4H-SiC(11̄00) with an overlayer of SiO₂, C atom (bonded to 1 H at 1.10 Å and 3 Si at 1.89 Å; bonded to the added H; 3.0 Å into the 4H-SiC from the interface) at interstitial H (charge +1; 2.1 Å into the 4H-SiC from the interface) in a stack by HSE06 (remark: one small model of the interface) → q_IAO(C) in the ground state -0.90 e